Computed values

* Ti₃As (I4̄, tetragonal): HSE06 density of states within about 0.4 eV of the Fermi energy 0.494 states/eV per atom
* K₂PbGe₂Se₄ (C2/m, monoclinic): HSE06 volume per atom 28.7 Å3/atom
* InAl₅As₆ (C2, monoclinic), neutral As self-interstitial (Asᵢ), 48-atom cell: PBEsol (remark: doubtful: the moment doesn't fit the electron count, so bands are partly filled on this k-mesh) calculated largest eigenvalue gap in the neighborhood of the Fermi level 0.683 eV, calculated HOMO-LUMO energy gap ΔE_HL 0.000 eV
* LaTiGe (100) (P4/nmm, tetragonal), 8.2 Å film: r2SCAN (remark: doubtful) E_vac − E_F 2.92 eV